With MVS, we obtain for Zn-site In in hexagonal YZnGe [P63/mmc, no. 194] (25% In) an electronic DOS in a window of about ±0.4 eV centered on the Fermi energy of 0.288 states/eV per atom.
Calculations on BaRhCu2 [R3m] with SG4 (remark: doubtful: the average over energy may be far from the value at the Fermi level itself, and can even change the other way) yield an electronic DOS in a window of about ±0.4 eV centered on the Fermi energy of 0.585 states/eV per atom.
Calculations on Ga-site Zn in hexagonal HfNiGa [P-62m, no. 189] (1 in 9) with HISS yield an electronic DOS in a window of about ±0.4 eV centered on the Fermi energy of 0.255 states/eV per atom.
With HSEsol, we obtain for a neutral He interstitial defect in hexagonal Mg14InBi [P-6m2, no. 187] (48-atom cell) an electronic DOS in a window of about ±0.4 eV centered on the Fermi energy of 0.348 states/eV per atom.
With HSE06, we obtain for Al-site Si in tetragonal ordered ZrIn0.5Al0.5 [I4/mmm, no. 139] (1 in 8) an electronic DOS in a window of about ±0.4 eV centered on the Fermi energy of 0.496 states/eV per atom.
With r²SCAN, we obtain for Ta-site Sc in α-Ta2C (1 in 18) an electronic DOS in a window of about ±0.4 eV centered on the Fermi energy of 0.298 states/eV per atom.
With HSE06, we obtain for orthorhombic Ti3Nb3Si4 [Amm2, no. 38] an electronic DOS in a window of about ±0.4 eV centered on the Fermi energy of 0.264 states/eV per atom.
With HSE06, we obtain for a neutral Ir-on-Pt antisite in La8RuIrPt2 [P2/m] (24-atom cell) an electronic DOS in a window of about ±0.4 eV centered on the Fermi energy of 0.753 states/eV per atom.
With HSE06, we obtain for hexagonal Sc2AsTe [P63/mmc, no. 194] an electronic DOS in a window of about ±0.4 eV centered on the Fermi energy of 0.396 states/eV per atom.
Calculations on a neutral Zr-on-Rh antisite in Zr2MoRh [P4/mmm] (32-atom cell) with vdW-DF3-opt2 yield an electronic DOS in a window of about ±0.4 eV centered on the Fermi energy of 0.853 states/eV per atom.
Calculations on orthorhombic Ti3Ru3Ir2PtSn3 [Imm2, no. 44] with HSE06 yield an electronic DOS in a window of about ±0.4 eV centered on the Fermi energy of 0.249 states/eV per atom and a formation energy referenced to the I-4m2 phases of TiRuIrSn and TiRuPtSn of -0.760 meV atom⁻¹.
With r²SCAN, we obtain for a neutral Ti monovacancy in tetragonal Ti4MoAl3 [P4/mmm, no. 123] (32-atom cell) an electronic DOS in a window of about ±0.4 eV centered on the Fermi energy of 0.620 states/eV per atom.
Calculations on a neutral Ni-on-Cu antisite (4-fold site) in monoclinic Cu2NiSiO5 [C2/m, no. 12] (36-atom cell) with PBEsol yield an electronic DOS in a window of about ±0.4 eV centered on the Fermi energy of 0.303 states/eV per atom and a maximum atom-resolved spin moment of 1.573 μ_B.
Calculations on Hf substituting for Sr in Sr2CaInN [P4/mmm] (1 in 12) with r²SCAN+SOC yield an electronic DOS in a window of about ±0.4 eV centered on the Fermi energy of 0.651 states/eV per atom.
Calculations on tetragonal Ir3PtAl4 [P4/mmm, no. 123] with PBEsol yield an electronic DOS in a window of about ±0.4 eV centered on the Fermi energy of 0.201 states/eV per atom.
With HSE06, we obtain for Ir-site Ni (site 2 of 2) in hexagonal TiCrIr6 [P-6m2, no. 187] (1 in 18) an electronic DOS in a window of about ±0.4 eV centered on the Fermi energy of 0.416 states/eV per atom.
With OFR2, we obtain for cubic PdCu4In [F-43m, no. 216] an electronic DOS in a window of about ±0.4 eV centered on the Fermi energy of 0.366 states/eV per atom.
Calculations on tetragonal Ti2Pt9Ge [P4/mmm, no. 123] with HSEsol yield an electronic DOS in a window of about ±0.4 eV centered on the Fermi energy of 0.265 states/eV per atom.
Calculations on SrPd2Bi2 [P-1] with optB88-vdW yield an electronic DOS in a window of about ±0.4 eV centered on the Fermi energy of 0.473 states/eV per atom.
Calculations on Al-site Ge (next to 8 Al and 4 Cu) in tetragonal CuAl4 [I4/mmm, no. 139] (25% Ge) with WC yield an electronic DOS in a window of about ±0.4 eV centered on the Fermi energy of 0.392 states/eV per atom.
Calculations on a neutral Ir-on-Ni antisite in tetragonal Y2IrNi [P4/mmm, no. 123] (32-atom cell) with r²SCAN yield an electronic DOS in a window of about ±0.4 eV centered on the Fermi energy of 0.515 states/eV per atom.
With OFR2, we obtain for Pb substituting for Mg in Mg3Y3Au2Al [P31m] (1 in 9) an electronic DOS in a window of about ±0.4 eV centered on the Fermi energy of 0.514 states/eV per atom.
Calculations on a neutral Si vacancy (next to 2 Co, 4 Hf and 3 Zr) in Hf2ZrCo2Si3 [Cmcm] (48-atom cell) with r²SCAN yield an electronic DOS in a window of about ±0.4 eV centered on the Fermi energy of 0.694 states/eV per atom.
With r²SCAN+SOC, we obtain for Al-site Sb in 211 MAX phase Nb2AlC (1 in 8) an electronic DOS in a window of about ±0.4 eV centered on the Fermi energy of 0.372 states/eV per atom.